{"formula": "ordered Hf0.5Zr0.5O2", "sg": "Pc", "case": "defect pair of gallium substituting for hafnium and tungsten substituting for hafnium (Ga_{Hf}–W_{Hf}), polar orthorhombic phase, Hf and Zr in alternate (001) planes, charge -2, spin 3/2, about C1 symmetry, nucleus: O with 1 Hf at 2.03 Å and 2 Zr at 2.03 to 2.15 Å, 2.86 Å from the atom with the most spin", "xc": "r2SCAN on HSE06 geometries", "remark": "in a test radical the isotropic part was over 25% off the all-electron value", "¹⁷O isotropic hyperfine coupling constant [MHz]": -9.01, "¹⁷O anisotropic HFCC A_aniso (A∥ = A_iso + 2A_aniso) [MHz]": -0.96}
{"formula": "monoclinic zirconium(IV) oxide", "case": "defect pair of carbon substituting for oxygen and lanthanum substituting for zirconium (C_{O}–La_{Zr}), charge 0, spin 1/2, on the O site with 4 Zr at a mean 2.21 Å, about C1 symmetry, nucleus: O with 3 Zr at 2.03 to 2.16 Å, 4.55 Å from the atom with the most spin", "xc": "HSE06", "¹⁷O isotropic hyperfine coupling constant [MHz]": -11.5, "¹⁷O anisotropic HFCC A_aniso (A∥ = A_iso + 2A_aniso) [MHz]": -2.37, "¹⁷O nuclear quadrupole coupling e²Qq/h [MHz]": -0.89, "asymmetry parameter η": 0.29, "net spin within the atom's Voronoi cell [electrons]": 0.014, "l = 0 projected spin population in the atom's PAW sphere [electrons]": 0.001}
{"formula": "B4 zinc monoxide", "case": "defect pair of lithium substituting for zinc and sulfur substituting for oxygen (Li_{Zn}–S_{O}), charge 0, spin 1/2, about Cs symmetry, nucleus: O with 4 Zn at 1.95 to 1.99 Å, 3.29 Å from the atom with the most spin, mean of 2 alike", "xc": "PBEsol on HSE06 geometries", "remark": "this charge is never the stable one", "¹⁷O isotropic hyperfine coupling constant [MHz]": -0.87, "¹⁷O anisotropic HFCC A_aniso (A∥ = A_iso + 2A_aniso) [MHz]": -3.50, "¹⁷O nuclear quadrupole coupling e²Qq/h [MHz]": -0.93, "net spin within the atom's Voronoi cell [electrons]": 0.020}
{"formula": "monoclinic hafnium(IV) oxide", "sg": "P21/c", "case": "defect pair of nitrogen substituting for oxygen and tantalum substituting for hafnium (N_{O}–Ta_{Hf}), charge -1, spin 1/2, on the O site with 4 Hf at a mean 2.20 Å, about C1 symmetry, nucleus: O with 2 Hf at 2.03 to 2.12 Å and 1 Ta at 2.09 Å, 2.09 Å from the atom with the most spin", "xc": "DD-PBE0 on HSE06 geometries", "¹⁷O isotropic hyperfine coupling constant [MHz]": 4.25, "¹⁷O anisotropic HFCC A_aniso (A∥ = A_iso + 2A_aniso) [MHz]": -2.07, "net spin within the atom's Voronoi cell [electrons]": 0.029}